Calculated properties

We ran mBJ on ordered Mg0.5Zn0.5O (R-3m, rhombohedral) ((0001) biaxial strain, ε = +2%) and found that its average electron effective mass is 0.38 m₀.
We ran PBEsol+D3 on ordered Sb2Se0.75S0.25 (P3m1, trigonal) (remark: doubtful: it includes the strain energy of another functional's geometry) and found that its ΔH_f is -0.12 eV per atom.
We ran DFT-PBEsol on Cu2PF (R-3m, rhombohedral) and found that its density of states within about 0.2 eV of the Fermi energy is 0.325 states/eV per atom and its mean magnitude of the group velocity on the Fermi surface is 5.807 10⁵ m/s.
We ran DFT (LDA) on In2GaP3 (Imm2, orthorhombic) (constrained to the In2GaAs3 lattice) and found that its VRH shear modulus G is 36.28 GPa, its E_VRH is 85.50 GPa, its Poisson's ratio from the Hill-averaged bulk and shear moduli is 0.178, its v_L (polycrystal) is 4.674 km/s and its transverse acoustic velocity v_T in polycrystalline form is 2.924 km/s.
We ran DFT-PBEsol on SrSc2B2O7 (R32, rhombohedral) and found that its V/N is 16.4 Å³ per atom.
When TaSiC2 (P3m1, trigonal) is calculated with PET-OMat-S (machine-learned potential) (remark: without LO-TO splitting), the highest-frequency Γ mode without LO–TO splitting is 771 cm^-1.
When Sr2Pt5Cd5 (Amm2, orthorhombic) is calculated with DFT-PBEsol, the V/N is 20.5 Å³ per atom.
We ran optB88-vdW on AuCu3-type YSn3 (Pm-3m) (-2.4% uniaxial strain along [111]) and found that its mean magnitude of the group velocity on the Fermi surface is 6.610 10⁵ m/s, its energy difference ΔE with respect to the unstrained lattice is 2.343 meV per atom and its uniaxial tensile stress (negative in compression) is -1.280 GPa.